{"compound": "C16H20Br6N6O2Re", "space_group": "P-1", "method": "HSE06", "calculated energy gap [eV]": 2.94}
{"compound": "CsTa2(P3O10)(PO4)2", "space_group": "P-1", "method": "HSE06", "calculated energy gap [eV]": 4.63}
{"compound": "Hf3Ru3Ge2Si", "space_group": "P-62m", "method": "HSE06", "calculated energy gap [eV]": 0.00}
{"compound": "InSnTe3", "space_group": "P-31m", "method": "r²SCAN+rVV10", "calculated energy gap [eV]": 0.44}
{"compound": "NaBa2Al2H11", "space_group": "I4/mmm", "method": "r2SCAN", "calculated energy gap [eV]": 3.06}
{"compound": "Cd4SeF6", "space_group": "R-3m", "method": "HSE06", "calculated energy gap [eV]": 1.29}
{"compound": "K2Tl2CdCl6", "space_group": "C2/m", "method": "HSE06", "calculated energy gap [eV]": 4.45}
{"compound": "Sr2VMoO6", "space_group": "P4/mmm", "method": "HSE06", "calculated energy gap [eV]": 0.00}
{"compound": "C4H8N12O6", "space_group": "P21/c", "method": "HSE06", "calculated energy gap [eV]": 3.16}
{"compound": "Ce2AsTe3", "space_group": "P-4m2", "method": "HSE06", "calculated energy gap [eV]": 0.00}
{"compound": "LaZrNi2Ge2", "space_group": "P-3m1", "method": "r2SCAN", "calculated energy gap [eV]": 0.00}
{"compound": "Na3YSc2Te6", "space_group": "C2/m", "method": "r²SCAN+rVV10", "calculated energy gap [eV]": 1.11}
{"compound": "Co7Ga3", "space_group": "C2/m", "method": "r2SCAN", "calculated energy gap [eV]": 0.00}
{"compound": "PbMnO3", "space_group": "Pm-3m", "method": "HSE06", "calculated energy gap [eV]": 0.00}
{"compound": "V3OF11", "space_group": "P21", "method": "HSE06", "calculated energy gap [eV]": 3.57}
{"compound": "Li2HfTiIr2Sn2", "space_group": "P-4m2", "method": "HSE06", "calculated energy gap [eV]": 1.75}
{"compound": "BaZnSbI", "space_group": "R-3m", "method": "HSE06", "calculated energy gap [eV]": 0.37}
{"compound": "Ni4PdPt", "space_group": "F-43m", "method": "HSE06", "calculated energy gap [eV]": 0.00}
{"compound": "UH8C14O6", "space_group": "C2/m", "method": "r²SCAN+rVV10", "calculated energy gap [eV]": 1.66}
{"compound": "C14H32Br6P2Se", "space_group": "P-1", "method": "HSE06", "calculated energy gap [eV]": 3.14}
{"compound": "ZrTi3Zn8", "space_group": "P3m1", "method": "r2SCAN", "calculated energy gap [eV]": 0.00}
{"compound": "Ti2GeC", "space_group": "R-3m", "method": "HSE06", "calculated energy gap [eV]": 0.00, "lab value": "Ti2GeC (MAX phase): band gap 0 eV (metallic, no gap)"}
{"compound": "Tl2CdGeBr6", "space_group": "R3", "method": "HSE06", "calculated energy gap [eV]": 2.38}
{"compound": "KNpCl6", "space_group": "R-3", "method": "HSE06", "calculated energy gap [eV]": 2.65}
{"compound": "HS2IO8", "space_group": "P2_1/c", "method": "HSE06", "calculated energy gap [eV]": 4.34}
{"compound": "Y2Ti2O5Te2", "space_group": "I4/mmm", "method": "HSE06", "calculated energy gap [eV]": 0.00}
{"compound": "CsAg2CeBr6", "space_group": "R3", "method": "HSE06", "calculated energy gap [eV]": 3.18}
{"compound": "CdZnO2", "space_group": "Pmn21", "method": "HSE06", "calculated energy gap [eV]": 1.47}
{"compound": "Tl2PbMnO6", "space_group": "R3", "method": "HSE06", "calculated energy gap [eV]": 1.47}
{"compound": "K2Mo3As4O20", "space_group": "C2/c", "method": "HSE06", "calculated energy gap [eV]": 4.33}
{"compound": "MgIn5Ga2", "space_group": "I4/mmm", "method": "r2SCAN", "calculated energy gap [eV]": 0.00}
{"compound": "CeSn2S4", "space_group": "Cmcm", "method": "HSE06", "calculated energy gap [eV]": 0.00}